DFT results

[r²SCAN] Sc2CoPd (P4/mmm): Sc 3d contribution to N(E_F) in states per eV per Sc atom = 0.46, Co 3d contribution to N(E_F) in states per eV per Co atom = 0.18, Pd 4d contribution to N(E_F) in states per eV per Pd atom = 0.13
[r²SCAN+rVV10] Nd3Rb4Se8Sm (R-3m, #166): density of states effective mass for electrons = 1.1 mₑ, conduction-band effective DOS at 300 K = 2.9e+19 per cm³, energy distance from the lowest conduction band to the next = 0.01 eV, m_h = 0.74 mₑ, DOS effective mass m*_DOS (holes) = 1.5 mₑ, effective density of states for holes at T = 300 K = 4.4e+19 per cm³
[r²SCAN+U+rVV10] Cl6MnSn2 (P42/mnm, #136): normalized first moment of the occupied Cl 3p projected density of states about the VBM = -3.00 eV
[r²SCAN+rVV10 shifted to the HSE06 gap] In2Se4SnU (P2/m, #10): calculated E_onset − E_g = 0.65 eV, optical absorption edge at 10 μm⁻¹ (direct transitions only) = 2.03 eV, α at 589 nm (direct transitions only) = 16 per μm, ideal solar cell efficiency for a 0.5 μm thick absorber with direct absorption only = 11.8 %